compound, symmetry, theory, volume per atom [Å³ per atom]
Cs3ScSb2Te6, C2/m, r2SCAN+rVV10, 37.8